Within r²SCAN+rVV10, an antiparallel bilayer of CdI2-type ZnCl2 on HfS2 sliding from AbC AcB to AbC BaC stacking (stacking written from the bottom layer up, anion sites capitalized, lattice mismatch fully accommodated by strain) (remark: not checked against measurements; the shear stress is rough) is found to have a theoretical interlayer shear strength, sliding out of AbC AcB stacking of 302 MPa.

AlH(iPr-amd) adsorbed on Al/Cu-terminated η2-CuAl(001) (axes b < c < a) (iPr-amd: N,N'-diisopropylacetamidinate) was studied in rev-vdW-DF2, where its internal Al-N bond length of the adsorbate equals 1.97 Å, its length of the longest C-N bond within the adsorbed species equals 1.57 Å and its internal Al-H bond length of the adsorbate equals 1.60 Å.

Si3Ge (P-4m2) with In on 3.12% of the Ge sites (3.8×10²⁰ cm⁻³) (ordered alloy, periodic array of neutral dopants, at the undoped r2SCAN lattice, no spin-orbit coupling) was studied in DFT (r2SCAN) (remark: the same calculation in HSE06 missed its lab check), where its calculated band gap change of the undoped host at the same hole concentration in a jellium background equals 0.008 eV, its optical effective mass for the same hole doping modelled by a uniform neutralising background instead of dopants equals 0.324 m_0 and its unscreened intraband plasma energy ħω_p of the undoped host cell charged with an equal number of holes in jellium equals 1.27 eV.

Within PW6B95-D3(BJ)//ωB97X-D3(BJ), the product complex of the gas-phase protolysis Sc(Me-amd)3 + HCl → Sc(Me-amd)2Cl + HMe-amd (singlet; HMe-amd: N,N'-dimethylacetamidine, Me-amd: N,N'-dimethylacetamidinate) (remark: not checked against measurements) is found to have an enthalpy at 298 K with respect to the infinitely separated reactants of -149.3 kJ/mol.

one Pd atom replacing one Si atom 4.6 Å under the Si-terminated (111) face of NiSi<sub>2</sub> was studied in r²SCAN+rVV10 on rescaled rev-vdW-DF2 geometries (remark: the same calculation in rev-vdW-DF2 missed its lab check on pure metals), where its E<sub>f</sub>(Pd_Si) with respect to solid Pd and Si equals -0.43 eV.

HCOOH(ads) → HCOO(ads) + H(ads) on Ru(0001) with 1.3 nm⁻² of preadsorbed hexafluoroacetylacetonate (1.59 nm² cell, hfac: hexafluoroacetylacetonate) was studied in harmonic transition-state theory on r²SCAN+rVV10//rev-vdW-DF2 (remark: the same calculation in rev-vdW-DF2 missed its lab check on clean surfaces' barriers), where its log10 of the site-normalized backward rate constant in s⁻¹ at unit coverages, 300 °C equals 0.0.

Within PBEsol on HSE06 geometries, Sc incorporated on the Si sublattice complexed with F incorporated on the C sublattice in 4H-silicon carbide (P6<sub>3</sub>mc, hexagonal) (4H polytype, charge +1, spin 1/2, on the hexagonal site of C and the quasi-cubic site of Si, about Cs symmetry, nucleus: C with 4 Si at 1.87 to 1.89 Å, 4.57 Å from the atom with the most spin) is found to have an isotropic ¹³C hyperfine coupling constant of 14.1 MHz, a dipolar ¹³C hyperfine coupling constant T (A∥ = a<sub>iso</sub> + 2T) of 1.97 MHz and a spin density integrated over the atom's Voronoi cell of 0.020 electrons.

Dissolved Na in ruthenium monosilicide (RuSi) (Pm-3m, cubic) (chemical-potential range limited by precipitation of the pure elements or by vacancies forming spontaneously, without other compounds as competing phases) was studied in DFT (r2SCAN) (remark: not checked against measurements), where its equilibrium interstitial diffusion activation energy Q in the Ru-rich limit, measured from its lowest-energy site equals 9.83 eV and its equilibrium interstitial diffusion activation energy Q in the Si-rich limit, measured from its lowest-energy site equals 9.56 eV.

one additional Cl atom incorporated in an amorphous Ta<sub>50</sub>C<sub>25</sub>N<sub>25</sub> matrix (strongest binding site per cell, averaged across cells) was studied in DFT (r2SCAN) (remark: a most stable site has a host atom moved to another place, and a lower one may have been missed; a learned potential made the glass), where its d<sub>min</sub>(Cl–host) equals 2.44 Å and its coordination of Cl equals 4.

Within rev-vdW-DF2, solid Lu(C12H22NO2)3 (C12H22NO2 has SMILES CCC(C=C([O-])C(C)(C)C)=NCCOC) (hypothetical molecular crystal built by substitution into the Er analogue's structure, P21/c, 4 f.u. per primitive cell) is found to have a calculated density of 1.387 g/cm3 and a unique-axis cell parameter of 9.733 Å.

Within finite-field PBEsol, those unreacted O-H bonds that were held in place (12 per cell) around the step O-H* + HfI4 → O-HfI3* + HI on hydroxylated α-Al<sub>2</sub>O<sub>3</sub>(0001) with a bridging OH density of 15.3 nm⁻² (1.4 nm² surface cell) (remark: not checked against measurements; the product may have lower forms; each bond is taken as a local mode) is found to have a total integrated IR intensity of their stretching bands after the step (out-of-plane polarization) of 70 km/mol.

Gd incorporated on the Be sublattice in wurtzite beryllium oxide (P6<sub>3</sub>mc, hexagonal) was studied in G0W0 from r²SCAN + r²SCAN relaxation energies (remark: an unsure finite-size correction; the host's gap may be too narrow; the carriers probably lie mostly on the host's atoms; not converged with the cell's size; not checked against measurements; 4f levels left out), where its (2-/3-) thermodynamic transition level above the valence band edge equals 9.84 eV.

Vacancy-assisted diffusion of substitutional F on O sites in cubic scandia (Ia-3, cubic) (path: the lowest for long-range travel, charge +1) was studied in DFT (r2SCAN) (remark: a rival form or path lies close; not checked against measurements), where its activation volume for migration (positive when the barrier increases with pressure) equals 2.3 Å3, its strain derivative of the migration barrier for biaxial strain in the (001) plane (tensile positive), minimum over orientations equals -110 meV/%, its strain derivative of the migration barrier for biaxial strain in the (001) plane (tensile positive), maximum over orientations equals 75 meV/%, its lower limit over orientations of the slope of hopping barrier versus tensile strain, uniaxial loading along [110] equals -51 meV/% and its largest (most positive) strain coefficient of the migration energy among orientations, under uniaxial tension along [110] equals 46 meV/%.

Within LDA on r²SCAN+rVV10 geometries, an isolated slab with 6 metal-atom layers built from bulk ferroelectric Pca21 Hf<sub>0.5</sub>Zr<sub>0.5</sub>O<sub>2</sub> in the (001) orientation (c-axis polar, Hf and Zr planes alternating, (1×2) cell, 2 OH⁻ adsorbed at the positive polar face and 2 H⁺ at the negative polar face, 1 Mg substituted for Hf and 1 O vacancy in each 53 Å² cell, dopants in the first cation layer of the negative polar face) (remark: the same calculation in r2SCAN+rVV10 missed its lab check; includes a lasting rearrangement of the host; the doped film is only metastable with the dopants in the middle; includes a rearrangement of a face with the dopants in the middle) is found to have a Mg dopant segregation energy from the center of the film (negative favors segregation) of -1.349 eV per Mg.

Within HSE06 on r²SCAN geometries, SiC (polytype 3C, space group F-43m, dopant Zn, Si-site dopant occupancy 6.25%, concentration 3.0×10²¹ cm⁻³) (periodically doped with neutral impurities, r2SCAN cell parameters from before doping, excluding SOC) (remark: not checked against measurements; its carriers are neither clearly free nor bound; the valence band edge is ill-defined) is found to have a calculated mean position of the second-lowest minority-spin-channel impurity band within the gap with respect to the valence-band top of 0.78 eV, a calculated onset of the second-lowest minority-spin impurity band within the bandgap above E<sub>VBM</sub> of 0.53 eV, a calculated top of the second-lowest minority-spin impurity band in the band gap, measured from the valence-band maximum of 1.08 eV, an occupation of the second-lowest minority-spin in-gap impurity band of 10 %, a Zn weight of the second-lowest minority-spin in-gap impurity band of 17 % and a share of the second-lowest minority-spin intragap impurity band carried by the host atoms adjacent to the Zn dopant of 42 %.

Sn incorporated on the Ga sublattice complexed with Fe incorporated on the Ga sublattice in wurtzite gallium nitride (P6<sub>3</sub>mc, hexagonal) (charge +1, spin 5/2, about Cs symmetry, nucleus: N with 3 Ga at 1.95 Å and 1 Fe at 1.96 Å, 1.96 Å from the atom with the most spin, mean of 2 alike) was studied in r²SCAN on HSE06 geometries, where its C<sub>Q</sub>(¹⁴N) equals -0.73 MHz and its spin density integrated over the atom's Voronoi cell equals 0.190 electrons.

Within LAK on r²SCAN geometries, an In atom (bonded to 5 O; 3.60 Å from the defect) at an O vacancy (charge +2; the missing O was bonded to 4 In; nearest metals In at 2.2 Å, In at 2.6 Å, In at 2.7 Å, In at 2.8 Å and In at 3.6 Å) in non-crystalline In<sub>2</sub>O<sub>3</sub> (remark: such values missed their lab check, which had only other elements; a learned potential made the glass; includes a lasting rearrangement of the glass) is found to have a C_Q (e²qQ/h) of ¹¹⁵In of -207 MHz.

interstitial hydrogen in amorphous indium aluminum zinc oxide (In:Al:Zn = 3:1:2) (+1 charge state, OH with O bonded to Zn (2.04 Å) and In×2 (2.22/2.26 Å), d(H···O) = 1.75 Å to the next O) was studied in DFT (r2SCAN) (remark: a learned potential made the glass; this method's wavenumbers just missed their lab check), where its O-H stretching frequency in the harmonic approximation equals 3213 1/cm, its O-H bond length equals 0.990 Å and its Bader charge of H equals 0.61 e.

Pt on Si's site next to S on Si's site in diamond cubic Si (Fd-3m) (charge +1, spin 1/2, about C1 symmetry, nucleus: Si with 4 Si at 2.35 to 2.36 Å, 5.94 Å from the atom with the most spin) was studied in hybrid DFT (HSE06) (remark: the isotropic part lacks core polarization), where its ²⁹Si isotropic hyperfine coupling constant equals -26.5 MHz and its anisotropic HF interaction constant b for ²⁹Si (defined by A∥ = a + 2b) equals -4.35 MHz.

Within r²SCAN+rVV10, Pt_6 on clean TiC(100) (no reaction with the surface) (remark: this method missed its lab check; a larger cell may hold a lower, longer shape) is found to have an energy of the heaped or upright form relative to the flat-lying form of -0.32 eV.

A C atom (in C11H19O2; bonded to H and 2 C) of reacted 2,2,6,6-tetramethyl-3,5-heptanedione (enol) (split into C11H19O2 (on Mo) and H (on O)) on Mo(110)-(2×1)-O (θ = 1/2, 3-fold hollow sites) (adsorbate coverage of 0.55 per nm²) was studied in r²SCAN on r²SCAN+rVV10 geometries (remark: other products may be lower), where its Q<sub>Bader</sub> of C (ground state) equals 0.09 e, its Bader charge on core-ionised C, counting the hole's positive charge equals -1.30 e and its number of electrons gained by the adsorbate on core-hole formation from Bader analysis, which overestimates the charge transfer equals 0.75.

Within r²SCAN on PBEsol geometries, randomly placed Nb atoms on Cu sites in copper (Cu) (Fm-3m, cubic) (12.0 defects per 100 lattice sites) is found to have an approximate percentage of the projected density of states at E<sub>F</sub> on Cu atoms of 62 % and an approximate percentage of the projected density of states at E<sub>F</sub> on Nb atoms of 38 %.

the dissociation of [Au(C<sub>3</sub>H<sub>4</sub>N<sub>2</sub>)(H<sub>2</sub>O)<sub>3</sub>]³⁺ into [Au(C<sub>3</sub>H<sub>4</sub>N<sub>2</sub>)(OH)(H<sub>2</sub>O)<sub>2</sub>]²⁺ and H⁺ in water (ligand, in any protonation state: imidazole) was studied in ωB97M-V/C-PCM//B3LYP-D4 with no outer waters and a literature proton hydration energy (remark: the same calculation in ωB97M-V/SMD missed its lab check), where its dissociation constant (pKa, 25 °C) equals -26.7.

Within PBEsol on rescaled r²SCAN geometries, a free-standing 0.56 nm diameter [10-10] nanowire of rhenium (Re) (P6<sub>3</sub>/mmc, hexagonal) (8-atom repeat unit) (remark: not checked against measurements) is found to have an energy per atom relative to the bulk crystal at 0 K of 2.411 eV/atom and a (E − E<sub>bulk</sub>)/A at 0 K (A the nominal surface area) of 3.70 J/m².